crystal; case; functional; remark; result
gas-phase ligand exchange BCl3 + Al(N(CH3)2)3 → BCl2N(CH3)2 + Al(N(CH3)2)2Cl; -; transition-state theory with Eckart tunneling on PW6B95-D3(BJ)//ωB97X-D3(BJ); "not checked against measurements; in ωB97M-V at 300 °C it's limited by collisions, so only an upper bound; overstated, as the saddle lies below the reactants; the pair may be trapped as a complex"; "log10 of the high-pressure-limit rate constant (cm³ molecule⁻¹ s⁻¹) at 100 °C -9.6; log10 of the high-pressure-limit rate constant (cm³ molecule⁻¹ s⁻¹) at 200 °C -9.5; log10 of the high-pressure-limit rate constant (cm³ molecule⁻¹ s⁻¹) at 300 °C -9.5; log10 of the high-pressure-limit rate constant (cm³ molecule⁻¹ s⁻¹) at 400 °C -9.4"
amorphous Ta2O5 with 4.7 OH per nm², carrying the product of Mo(CO)6 → Mo(CO)5* + CO; H2 adsorbed, 1.27 nm² cell; HSE06-D3(BJ)//r2SCAN+rVV10; "not checked against measurements; one patch of a glass that a learned potential made; the slab has a lower form"; adsorption energy for molecular (undissociated) adsorption, negative if favorable -0.14 eV
SiHN(C(CH3)(NCH3))(CH3) on Si-terminated CoSi2(111); -; rev-vdW-DF2; this method missed its lab check; formation energy ΔE_f with respect to gaseous CH4, NH3, SiH4 and H2 2.30 eV
Si; Bi_Si-C_i, charge +1, Cs symmetry, atom: the defect's C, with 3 Si as neighbours; r2SCAN; -; "highest single-atom vibrational wavenumber with all other atoms frozen 904 cm-1; second-highest vibrational wavenumber from the single-atom partial Hessian (all other atoms frozen) 833 cm-1; Einstein-oscillator wavenumber ν̃_E for one atom vibrating along its axis of smallest force constant in an otherwise rigid lattice 182 cm-1"
amorphous indium gallium oxide (In:Ga = 3:1 in atomic ratio) with interstitial oxygen; E_F at the CBM, referenced to ½O2; r2SCAN; "a learned potential made the glass; not checked against measurements, and a related check on crystals missed"; "site-to-site standard deviation of the formation energy in charge state 0 0.16 eV; site-to-site standard deviation of the formation energy in charge state -2 0.28 eV"
a-InGaZnO4 cooled at a rate of 3 × 10¹² K/s; "O atom (bonded to 1 Ga and 2 Zn; to 1 In, 1 Ga and 2 Zn without the defect; 3.26 Å from the defect) at an O vacancy holding two H (charge 0; as two H on metals; the missing O was bonded to 1 In, 1 Ga and 1 Zn; nearest metals Zn at 2.1 Å, In at 2.1 Å, Zn at 2.7 Å, Ga at 3.0 Å and Ga at 3.1 Å)"; LAK on r2SCAN geometries; "such values missed their lab check; a learned potential made the glass"; ¹⁷O NMR quadrupolar coupling parameter C_Q 4.23 MHz
corundum (Al2O3); Cl_O-V_O, in the lowest-energy configuration along its migration path; HSE06; "a rival form or path lies close; not checked against measurements"; "lowest principal value of the force dipole tensor at defect charge q = +1, Fermi level at the top of the valence band (positive when it dilates the crystal) 8.2 eV; intermediate principal double-force moment of the defect (elastic dipole, positive = expansive), charge +1, Fermi level at the top of the valence band 11.9 eV; maximum principal elastic dipole, charge +1, E_F − E_VBM = 0 (positive for expansion) 25.8 eV"
metathesis reaction NbF5 + Zn(C2H5)2 → Nb(C2H5)F4 + Zn(C2H5)F in the gas phase; -; PW6B95-D3(BJ)//ωB97X-D3(BJ); not checked against measurements; heat of reaction ΔH at 298 K 28.5 kJ mol⁻¹
an isolated pair of neutral Tl and Pb atoms; lowest electronic state found, relative to the separate atoms; scalar-relativistic Hartree-Fock; "not checked against measurements; lacks spin-orbit coupling, which matters here"; "E_int at R = 2 Å 6.913 eV; E_int at R = 2.2 Å 2.515 eV; E_int at R = 2.4 Å 0.406 eV; E_int at R = 2.6 Å -0.582 eV"
gaseous HfOI; name: iodooxohafnium; B2GP-PLYP-D3(BJ)//ωB97X-D3(BJ); not checked against measurements; "first vertical ionization energy 7.45 eV; adiabatic ionization energy 7.42 eV; adiabatic electron affinity 1.96 eV"
amorphous Ga-Zn-O with Ga:Zn = 1:1; "Zn atom (neighbours O at 1.88, 1.99 and 2.38 Å; nearest metal Ga at 3.11 Å; 1.89 Å from the defect) with the most spin in its sphere at an O vacancy (charge +1; the missing O was bonded to 1 Ga and 3 Zn; nearest metals Zn at 1.9 Å, Zn at 2.0 Å, Zn at 2.1 Å, Ga at 2.1 Å and Ga at 3.2 Å)"; LAK on r2SCAN geometries; "not checked against measurements; a learned potential made the glass; the isotropic part lacks core polarization; this form is never the stable one in HSE06"; "a_iso(⁶⁷Zn) 376 MHz; smallest-magnitude principal value of the ⁶⁷Zn hyperfine tensor 365 MHz; principal ⁶⁷Zn hyperfine coupling constant of intermediate magnitude 367 MHz; ⁶⁷Zn HFC tensor principal value of greatest magnitude 394 MHz"
4H-CSi; Tc_Si, k configuration on the Si sublattice, M(q = +1) = 2 μ_B, M(q = 0) = 1 μ_B; HISS; such barriers missed their lab check, and real ones can be far lower; "Marcus barrier for electron capture in charge state +1 2.24 eV; classical hole capture barrier at charge 0 from the configuration coordinate diagram 2.26 eV; Marcus barrier height for hole trapping at the defect with charge 0 2.18 eV"